Simulation summary

Q: What does r2SCAN meta-GGA give for the Ir interstitial in monoclinic hafnia (net spin 1 μB at charge 0 and 0 μB at charge -1, in a metastable form at charge -1) (remark: one charge is never the lowest (negative U); from an extrapolated curve; such barriers missed their lab check, and real ones can be far lower)?
A: The classical electron capture barrier at charge 0 from the configuration coordinate diagram is 0.01 eV.

Task: estimate the ωB97M-V/SMD//B3LYP-D4 with no outer waters and a literature proton hydration energy result for the aqueous equilibrium C6H7NO6²⁻ ⇌ C6H6NO6³⁻ + H⁺ (ligand, in any protonation state: nitrilotriacetate) (remark: this method missed its lab check; the method's mean absolute error on like measurements is 3.0 log units).
Answer: dissociation constant (pKa, 25 °C) 15.0 and ΔG°_rxn(25 °C) 85.7 kJ mol⁻¹

Task: estimate the r2SCAN-D4/SMD//B3LYP-D4 result for the attack of HF(aq) that breaks the Si–N bond of Si(NHSiH3)(OH)2-NHSiH3 (a cluster representing silicon nitride) (3 further explicit waters, etchant at 1 mol/L, associative path) (remark: this method missed its lab check).
Answer: ΔG of the reactant complex vs. separated reactants (25 °C) 22.7 kJ mol⁻¹, free energy of the Si–F bond-forming transition state TS1 relative to the isolated reactants at 25 °C 49.1 kJ mol⁻¹, G_rel of the 1st intermediate (adduct, T = 25 °C, referenced to separated reactants) -12.1 kJ mol⁻¹, Gibbs free energy change from the separated reactants to the second intermediate, an adduct, at 25 °C -9.0 kJ mol⁻¹, Gibbs free energy change ΔG on going from the separated reactants to the second TS (Si–N scission) at 25 °C -5.5 kJ mol⁻¹ and Gibbs free energy of the product complex relative to the separated reactants at 25 °C -38.2 kJ mol⁻¹

Task: estimate the ωB97M-V//r2SCAN+rVV10 result for the reaction O-H* + MoO2(acac)2 → O-MoO(OH)(acac)2* (MoO2(acac)2 = bis(acetylacetonato)dioxomolybdenum) on amorphous TiO2 with 4.1 OH/nm² (1.46 nm² cell) (remark: r2SCAN+rVV10 missed its lab check on barriers; a higher saddle may lie on the way; a lower path may exist; one patch of a glass that a learned potential made).
Answer: ΔE‡ relative to the separated reactants -0.25 eV

Q: What does ωB97M-V//ωB97X-D3(BJ) give for the process e⁻ + Mo(CO)2(NO) → Mo(CO)2⁻ + NO (DEA, gas phase) (remark: not checked against measurements)?
A: The Eth (thermochemical, 0 K) is 1.36 eV.

Task: estimate the r2SCAN ΔSCF result for an In atom (neighbours O at 2.09, 2.15, 2.17, 2.19, 2.20 and 2.49 Å; nearest metal In at 3.25 Å; 2.77 Å from the defect) at interstitial H (charge +1; as a hydroxyl; nearest metals In at 2.6 Å, Zn at 2.7 Å, In at 2.8 Å, Ga at 3.0 Å and In at 3.1 Å) in low-density non-crystalline InGaZnO4 (mass density 5.53 g/cm³) (remark: not checked against measurements; a learned potential made the glass; without the cell's charged background, about 0.2 eV higher per unit of positive charge).
Answer: In 3d core-level shift (CLS) from the mean In binding energy in the pristine film -0.07 eV

Q: What does r2SCAN+rVV10 give for the 12-formula-unit anatase TiO2 cell containing 2 Gd_Ti and 1 oxygen vacancy (V_O) (lowest arrangement found, stress-free, space group P1) (remark: not checked against measurements; the anatase cell is partly reconstructed; 4f levels left out)?
A: The normalised weight w_O at the valence band edge is 0.93, the Ti contribution to the conduction band minimum is 0.90 and the O contribution to the conduction band minimum is 0.09.

Q: What does B2GP-PLYP-D3(BJ)//ωB97X-D3(BJ) give for the reaction GaCl2(OH2)(g) → GaCl2(g) + H2O(g) (remark: not checked against measurements)?
A: The dissociation energy at 0 K is 0.57 eV.

Q: What does DD-RSH-CAM give for Hf-site B in ordered Hf0.5Zr0.5O2 in #4 (an ordered alloy) (remark: a charge may not be stable; the carriers may be the host's own; this method missed its lab check)?
A: The (3+/2+) CTL above the VBM is 1.54 eV and the (3+/2+) CTL below the CBM is 5.20 eV.

Q: What does ωB97M-V/SMD//B3LYP-D4 give for the fourth transition state in the aqueous cleavage of the Si-N bond of Si(OH)3-NHBH2 (a cluster model of SiBN) by HF with H3O⁺ (3 further explicit waters, etchant at 1 mol/L, its parts already together, associative path; at this point: Si-N breaks)?
A: The Si-N Wiberg bond order (bond to the leaving group) is 0.20, the intrinsic atomic orbital (IAO) charge on the Si center is 1.96 e and the charge of the departing N atom in the intrinsic atomic orbital basis is -0.81 e.

Q: What does r2SCAN-D4//ωB97X-D3(BJ) give for the gas-phase ion-pair formation e⁻ + Ge(OH)(Me-amd) → Ge(Me-amd)⁺ + OH⁻ + e⁻ (Me-amd: N,N'-dimethylacetamidinato) (remark: not checked against measurements)?
A: The Eth (thermochemical, 0 K) is 8.26 eV.

Q: What does r2SCAN+rVV10 give for PH3 on p(2×1)-O/Mo(110), 0.5 ML O in threefold hollows (coverage 0.89 per nm², intact)?
A: The length of the shortest adsorbate-to-surface P-Mo bond is 2.50 Å and the largest change in P-H bond length on adsorption is -0.010 Å.

Q: What does transition-state theory on HSE06-D3(BJ)//r2SCAN+rVV10 give for the reaction [C2H5S]* + MoO2Cl2 → Cl* + [C2H5S]MoO2Cl at a full inhibitor layer of ethanethiol (bound by EtSH + OH* → C2H5S* + H2O; 4.5 per nm²) on amorphous Al2O3 with 7.2 OH/nm² (1.11 nm² cell, gas at 10 Pa) (remark: not checked against measurements; one patch of a glass that a learned potential made; the slab has a lower form; with estimated vibrations)?
A: The Arrhenius activation energy of the reaction from the adsorbed state at 400 °C is 0.58 eV, the log10 of the rate constant from the adsorbed state in s⁻¹ at 400 °C is 8.9, the log10 of the back-reaction rate constant in s⁻¹ at 400 °C is 7.8, the log10(k_des/s⁻¹) of the gaseous product at 400 °C is 12.7 and the log10 of the reaction probability per surface collision at 400 °C is -2.1.

Task: estimate the r2SCAN+rVV10 on rescaled rev-vdW-DF2 geometries result for substitutional Al at the Ru site 2.2 Å below the Ru/Si-terminated (110) surface of CsCl-type RuSi (remark: the same calculation in rev-vdW-DF2 missed its lab check on pure metals).
Answer: E_sub (Al replacing Ru, solid Al and Ru as references) 1.79 eV and E_seg (vs. equivalent site 4.2 Å deep, negative when this site is preferred) -0.79 eV

Q: What does PBEsol + Landauer transport give for hcp Ru(0001) / 12.3 Si atoms nm⁻² / hcp Ru(0001) (listed from the bottom up, close-packed rows parallel) (remark: the same calculation in r2SCAN missed its lab check on sharp joins of pure metals; an idealized interface; a lower structure may exist)?
A: The area-normalized resistance is 1.23 fΩ m², the average electron reflection coefficient is 67.5 % and the Landauer conductance per unit area is 0.5486 ×10¹⁵ S/m².

Task: estimate the scalar-relativistic LDA result for a neutral Li atom interacting with a neutral Zr atom in vacuum (lowest electronic state found, relative to the separate atoms) (remark: not checked against measurements).
Answer: V(r = 0.1 Å) 8289.4 eV, V(r = 0.125 Å) 5732.8 eV, V(r = 0.15 Å) 4147.0 eV, V(r = 0.2 Å) 2403.7 eV, V(r = 0.25 Å) 1550.4 eV and V(r = 0.3 Å) 1072.3 eV

Task: estimate the ωB97M-V//ωB97X-D3(BJ) result for the gas-phase dissociation SnF4(NMe3) → SnF4 + NMe3 (remark: not checked against measurements).
Answer: dissociation energy at 0 K 1.48 eV

Q: What does r2SCAN+rVV10 give for an inhibitor layer of aniline (bound by aniline + OH* → C6H6N* + H2O) on hydroxylated (-111) surface of monoclinic ZrO2, with 4.5 bridging OH groups per nm² (1.33 nm² cell, 0.8 molecules per nm²)?
A: The van der Waals footprint of the molecules as a fraction of the surface area is 0.26, the maximum pinhole diameter is 7.8 Å and the mean h_top of the molecules, measured from the surface is 3.3 Å.

Task: estimate the LAK on r2SCAN geometries result for an O atom (bonded to 1 In and 2 Ga; 3.25 Å from the defect) at an O vacancy (charge 0; the missing O was bonded to 3 In; nearest metals In at 1.7 Å, In at 1.9 Å, In at 2.3 Å, In at 3.1 Å and Ga at 3.3 Å) in a-InGaZnO (In:Ga:Zn = 2:1:1) (remark: such values missed their lab check; a learned potential made the glass).
Answer: ¹⁷O quadrupolar coupling constant C_Q 3.85 MHz

Task: estimate the PBEsol + Landauer transport result for a C11b MoSi2 bicrystal with Co-for-Mo substitution at its (112)[1-10] symmetric tilt boundary (4.89 solute atoms per nm²) (remark: the same calculation in r2SCAN missed its lab check on pure metals' clean boundaries; the functionals differ widely on the added resistance; may not be converged; sensitive to the cell, as the crystal has few channels).
Answer: solute-induced increase in specific grain boundary resistance 0.7 fΩ m², area-normalized resistance 14.4 fΩ m², average electron reflection coefficient 67.5 % and Landauer conductance per unit area 0.04694 ×10¹⁵ S/m²

Task: estimate the r2SCAN meta-GGA result for an O atom (bonded to 3 In; to 3 In and 1 Zn without the defect; 3.07 Å from the defect) at an O vacancy holding two H (charge +2; as one H on metal and a hydroxyl; the missing O was bonded to 2 In and 1 Zn; nearest metals Zn at 1.9 Å, In at 2.0 Å, In at 2.3 Å, In at 3.2 Å and In at 3.4 Å) in amorphous In-Zn oxide (In:Zn = 1:1) (remark: such values missed their lab check; a learned potential made the glass).
Answer: ¹⁷O quadrupolar coupling constant C_Q 5.26 MHz and EFG asymmetry parameter η 0.52

Q: What does r2SCAN-D4//ωB97X-D3(BJ) give for the gas-phase dissociative ionization e⁻ + ZrF2Cl → ZrF2 + Cl⁺ + 2 e⁻ (remark: not checked against measurements; a ground state's spin is unsure)?
A: The Eth (thermochemical, 0 K) is 18.41 eV.

Q: What does DFT (PBEsol) give for the Si vacancy on Ni/Si-terminated δ-Ni2Si(001) (ideal cut, lowest-energy termination) (remark: the same calculation in r2SCAN missed its lab check on pure metals' adatoms; its lowest form is Si vacancy plus Ni vacancy plus Ni adatom; a lower path may exist; a lower form of the defect may exist; may not be converged with the cell's size; this ideal face wouldn't be stable in equilibrium)?
A: The Em (⊥ [010]) is 1.23 eV and the E_saddle (⊥ [010], relative to the unreconstructed defect) is 1.19 eV.

Task: estimate the LAK on r2SCAN geometries result for an O atom (bonded to 2 In, 1 Ga and 1 Zn; 2.92 Å from the defect) at an O vacancy holding one H (charge +1; as H on metal; the missing O was bonded to 1 In, 1 Ga and 1 Zn; nearest metals Ga at 1.9 Å, Zn at 2.3 Å, In at 2.6 Å, Zn at 3.0 Å and In at 3.5 Å) in a-InGaZnO (In:Ga:Zn = 4:2:3) (remark: such values missed their lab check; a learned potential made the glass; the sign means little, as η is near 1).
Answer: ¹⁷O quadrupolar coupling constant C_Q -1.78 MHz